Calculated properties

Crystal, Symmetry, System, Method, Remark, Result, lab value
Hf2Pd, I4/mmm, "neutral Hf vacancy, 27-atom cell", r2SCAN, -, "near-Fermi-level density of states (DOS, window half-width ≈ 0.4 eV) 0.783 states/eV per atom", -
PtZnAl4, I422, "(100) surface, 6.1 Å film", LDA, -, specific surface energy 1.3 J/m², -
dibarium nitride, R3̄m, -, AM05, doubtful: it includes the strain energy of another functional's geometry, formation energy -0.6 eV/atom, -
InGa₂Al₃N₆, P1, "neutral Ga-site vacancy (V_Ga) (site 1 of 2), 24-atom cell, chemical potentials of the pure elements", r2SCAN, -, E_form 7.1 eV, -
(001)-oriented tetragonal tungsten disilicide surface, I4/mmm, d_slab = 7.9 Å, r2SCAN, -, "near-Fermi-level density of states (DOS, window half-width ≈ 0.2 eV) 0.487 states/eV per atom", -
anti-CdI2-type silver(I) oxide, -, "Cd dopant on an Ag site (Cd_Ag), on 1 of 18 sublattice sites", PET-OMat-S (machine-learned potential), -, substitution energy E_sub -1.3 eV, -
molybdenum ditelluride, -, "Se dopant on a Te site (Se_Te) in a sheet, on 1 of 24 sublattice sites", PBE, -, ionization potential 4.8 eV, -
Sn₂AsBr, Pmn2₁, "2D form, 1L", rev-vdW-DF2, -, conduction band minimum below the vacuum level 4.7 eV, -
(101̄0)-oriented Mo₃CrN₄ surface, P3̄m1, d_slab = 12.2 Å, RPBE, doubtful: it includes the strain energy of another functional's geometry, specific surface energy 1.9 J/m², -
SrZrBi₂, R3̄m, -, optB88-vdW, -, "near-Fermi-level density of states (DOS, window half-width ≈ 0.2 eV) 0.261 states/eV per atom; average electron speed at the Fermi level 5.558 10⁵ m/s", -
ordered W₀.₅Mo₀.₅Te₂, Pmma, "neutral Te-site vacancy (V_Te) (next to 2 Mo and 1 W), supercell of 24 atoms", rev-vdW-DF2, -, mean radial displacement of the defect's first coordination shell (positive outward) -0.113 angstrom; largest atomic shift in the host crystal 0.147 angstrom, -
(100)-oriented FePdNi₂ surface, I4/mmm, d_slab = 3.6 Å, PBEsol, -, "near-Fermi-level density of states (DOS, window half-width ≈ 0.2 eV) 1.192 states/eV per atom; near-EF spin polarization -66.86 %; maximum local spin moment 3.016 Bohr magnetons", -
(010)-oriented Al₅PAs₃Sb surface, Imm2, d_slab = 8.2 Å, PBEsol, -, ionization potential 5.0 eV, -
(0001)-oriented Fe₃Co₂ surface, R3̄m, d_slab = 12.3 Å, PBE, -, vacuum work function 4.4 eV, -
InAlBAs₃, P3m1, "Cd dopant on an In site (Cd_In), on 1 of 4 sublattice sites", rev-vdW-DF2, -, "near-Fermi-level density of states (DOS, window half-width ≈ 0.4 eV) 0.108 states/eV per atom", -
Ge2SiC, P-4m2, -, LDA, -, "near-Fermi-level density of states (DOS, window half-width ≈ 0.4 eV) 0.061 states/eV per atom", -
(110)-oriented TaVRu₂ surface, P4/mmm, d_slab = 10.3 Å, PBEsol, -, "near-Fermi-level density of states (DOS, window half-width ≈ 0.2 eV) 1.062 states/eV per atom", -
(101̄0)-oriented wurtzite aluminum arsenide surface, -, d_slab = 10.4 Å, PBE, -, conduction band minimum below the vacuum level 3.8 eV, AlAs (F-43m): electron affinity 3.5 eV (approximate value)
LiF, I4/mmm, "Cd substituting for Li, under +0.5% of biaxial strain in the (001) plane, 1 in 16", LDA, -, net spin magnetization integrated over the cell 0.984 Bohr magnetons; maximum local spin moment 0.437 Bohr magnetons, -
(001)-oriented iridium ditelluride surface, C2/m, d_slab = 9.0 Å, PBE, -, "near-Fermi-level density of states (DOS, window half-width ≈ 0.2 eV) 0.298 states/eV per atom", -
PbBrI, P3m1, "2D form, 4-layer", rev-vdW-DF2, doubtful, conduction band minimum below the vacuum level 5.0 eV, -
(100)-oriented Hg₂ZnTeS₂ surface, Imm2, d_slab = 4.3 Å, PBE, -, ionization potential 5.5 eV, -
Sn₅PbCd₂Se₂Te₆, Fmmm, -, optB88-vdW, -, "near-Fermi-level density of states (DOS, window half-width ≈ 0.4 eV) 0.156 states/eV per atom", -
(001)-oriented FeSi-type manganese monosilicide surface, -, d_slab = 4.5 Å, LDA, doubtful: it includes the strain energy of another functional's geometry, specific surface energy 2.5 J/m², -